Computed values

With DFT-r2SCAN, we obtain for a Zn atom (bonded to 4 O; 2.47 Å from the defect) at interstitial H (charge -1; as H on metal; nearest metals Zn at 1.7 Å, Zn at 1.7 Å, Zn at 2.5 Å, Zn at 2.7 Å and Zn at 2.8 Å) in amorphous indium-zinc oxide (1:3 In:Zn) (remark: such values missed their lab check; a learned potential made the glass; usually not the lowest form at this charge) a quadrupole coupling C_Q of ⁶⁷Zn of -25.7 MHz and a field-gradient asymmetry η of 0.13.
With r²SCAN+rVV10, we obtain for an O atom (bonded to C, and to 2 W of the surface; one of 2 alike) of intact adsorbed tricarbonyl(2,3-dimethylbutadiene)ruthenium on bare W(110) (coverage 0.88 per nm²) (remark: at best metastable, as a reacted form is lower) a bond length O-C of 1.36 Å, a shortest bond length O-W (to the surface) of 2.13 Å, a longest bond length O-W (to the surface) of 2.30 Å and a height above the adsorbate-free surface's top heavy atom of 1.7 Å.
With PBEsol on rescaled r²SCAN geometries, we obtain for a free-standing 1.18 nm thick (001) film of niobium arsenide (I4_1md, No. 109) (asymmetric slab of 8 atomic layers, ordered Cl adlayer (8.3 atoms/nm²) on the Nb-terminated top surface, 300 K, transport along the lower-conductivity in-plane <100> direction) (remark: not checked against measurements) a ballistic conductance per width (Fermi level shifted by -0.2 eV) of 5.07 G₀/nm, a ballistic conductance per width (Fermi level shifted by -0.1 eV) of 4.42 G₀/nm, a ballistic conductance per width (Fermi level shifted by +0.1 eV) of 3.26 G₀/nm and a ballistic conductance per width (Fermi level shifted by +0.2 eV) of 2.03 G₀/nm.
With detailed balance with unit sticking on RPBE//rev-vdW-DF2, we obtain for AlCl2I adsorbed on the Al/Co termination of CoAl(110) (remark: the same calculation in rev-vdW-DF2 missed its lab check on binding energies; a pose with a barely broken bond is lower; some starts fell apart, so it may be short-lived) a log10 of the desorption rate constant in s⁻¹ (200 °C) of 2.9, a log10 of the desorption rate constant in s⁻¹ (300 °C) of 5.3 and a log10 of the desorption rate constant in s⁻¹ (400 °C) of 6.9.
With r²SCAN+rVV10//rev-vdW-DF2, we obtain for the CH3N(CH3)CH2CHN(CH3)CH3/Co(0001) adsorption system (remark: the same calculation in rev-vdW-DF2 missed its lab check) a formation energy (against CH4(g), NH3(g) and H2(g)) of 5.07 eV.
With transition-state theory on HSE06-D3(BJ)//r²SCAN+rVV10, we obtain for the reaction O-H* + Ru(dmpd)2 → O-Ru(dmpd)* + Hdmpd (Ru(dmpd)2 = bis(2,4-dimethylpentadienyl)ruthenium) on amorphous WO3 with 4.1 × 10¹⁴ OH/cm² (model of W native oxide) (1.46 nm² surface unit cell, gas-phase pressure of 10 Pa) (remark: not checked against measurements; one patch of a glass that a learned potential made) a Arrhenius activation energy of desorption of the gaseous product (250 °C) of 0.89 eV and a log10 of the rate constant of desorption of the gaseous product in s⁻¹ (250 °C) of 11.4.
Calculations on an isolated neutral Ge–Zr atom pair (lowest-energy state found, with respect to the isolated atoms) with scalar-relativistic PBE0 (remark: not checked against measurements) yield an interaction energy (2.2 Å apart) of -2.171 eV.
With DFT-r2SCAN, we obtain for a Ga atom (bonded to 4 O; 2.86 Å from the defect) at interstitial H (charge +1; as a hydroxyl; nearest metals Ga at 2.5 Å, Ga at 2.6 Å, In at 2.6 Å, Ga at 2.9 Å and Zn at 3.1 Å) in glassy InGaZnO4 (remark: such values missed their lab check; a learned potential made the glass) a quadrupole coupling C_Q of ⁷¹Ga of -10.8 MHz and a field-gradient asymmetry η of 0.59.
Calculations on the etch step (*C)SiH3 + H(g) → *C• + SiH4(g) (H• breaking the last Si-C back bond, from the Si side; once the site has reacted with 2 H2) on 4H-SiC(0001), with one H on each top Si atom (0.98 nm² cell) with r²SCAN+rVV10 (remark: on the hexagonally stacked one of this polytype's two terraces) yield a zero-point correction to the adsorption energy before reaction of 0.01 eV.
With DFT-r2SCAN, we obtain for rhenium replacing hafnium in m-hafnia (total spin moment of 2 μB in the -1 charge state and 3 μB in the -2 charge state) (remark: one charge is never the lowest (negative U); the spin is unsure) a mass-weighted displacement ΔQ between the charge states (-1/-2) of 13.23 amu^½ Å and a largest displacement of an atom between the charge states (-1/-2) of 0.90 Å.
With DFT-r2SCAN, we obtain for an O atom (bonded to 1 Ga and 3 Zn; 2.67 Å from the defect) at an O vacancy (charge +2; the missing O was bonded to 1 Ga and 3 Zn; nearest metals Zn at 2.2 Å, Ga at 2.5 Å, Zn at 2.6 Å, Zn at 2.7 Å and Zn at 3.4 Å) in amorphous mixed oxide of indium, gallium and zinc in the atomic proportions 1:3:6 (remark: such values missed their lab check; a learned potential made the glass) a quadrupole coupling C_Q of ¹⁷O of 3.55 MHz and a field-gradient asymmetry η of 0.66.
Calculations on the aqueous cleavage of the Si-Cl bond of SiH3-Cl by HF2⁻ (3 further explicit waters, etchant at 1 mol/L, an alternative to the lowest path found, associative path) with LC-ωPBE-D3(BJ)/SMD//B3LYP-D4 (remark: this method missed its lab check; rough, as a constrained structure stands in for a saddle) yield a Gibbs energy barrier at 25 °C (largest rise from the reactants or any minimum reached first) of 29.8 kJ/mol.
Calculations on a Zn atom (neighbours O at 1.94, 1.97, 1.99 and 2.08 Å; nearest metal Ga at 2.77 Å; 3.69 Å from the defect) at an O vacancy (charge +1; the missing O was bonded to 2 In and 1 Ga; nearest metals Ga at 1.8 Å, In at 2.2 Å, In at 2.2 Å, Ga at 3.3 Å and Ga at 3.5 Å) in amorphous mixed oxide of indium, gallium and zinc in the atomic proportions 1:1:2 with HSE06 on r²SCAN geometries (remark: not checked against measurements; a learned potential made the glass; it may ionize in a larger cell; the isotropic part lacks core polarization; this form is never the stable one in HSE06) yield an isotropic ⁶⁷Zn hyperfine coupling of 21.7 MHz, a principal ⁶⁷Zn hyperfine value (smallest in size) of 21.1 MHz, a principal ⁶⁷Zn hyperfine value (middle in size) of 21.6 MHz and a principal ⁶⁷Zn hyperfine value (largest in size) of 22.3 MHz.
Calculations on SnO2 (P42/mnm) with Se on 2.08% of the O sites (1.1×10²¹ cm⁻³) (periodic array of neutral dopants, at the undoped r2SCAN lattice, site symmetry m, no spin-orbit coupling) with HSE06 on r²SCAN geometries (remark: not checked against measurements; another form is close in energy, and other methods may prefer it) yield a calculated mean energy of the second-lowest impurity band in the gap (above the valence band edge) of 0.97 eV, a calculated bottom of the second-lowest impurity band in the gap (above the valence band edge) of 0.94 eV, a calculated top of the second-lowest impurity band in the gap (above the valence band edge) of 0.99 eV, a filling of the second-lowest impurity band in the gap of 100 %, a share on Se of the second-lowest impurity band in the gap of 49 % and a share on Se's neighbors of the second-lowest impurity band in the gap of 6 %.
With RPBE//r²SCAN+rVV10, we obtain for the reaction Ti(HCOO)3* + HCOOH(g) → Ti(HCOO)4* + H* (on O) at a top Ti atom (originally bonded to 5 O) on pristine (101) facet of anatase TiO2 (in-plane supercell area: 1.55 nm2) (remark: not checked against measurements; a state may be metastable; the last uptake includes an O atom's return to its site) a reaction energy of the ligand's uptake of -0.78 eV.
With B3LYP-D4/C-PCM, we obtain for the third transition state in the aqueous cleavage of the Si-N bond of Si(NH2)2F-NHSiH3 (a cluster model of silicon nitride) by water (3 further explicit waters, in pure water, associative path; at this point: H transfer) a Si-N distance (bond to the leaving group) of 1.887 Å and a magnitude of the imaginary frequency of 893 cm-1.